r2SCAN predicts that a Bi substitutional on Ge (BiGe) in Zr3Ti3Ge2Si (space group P31m, no. 157) (site fraction 1/12) has a substitution energy of 1.2 eV.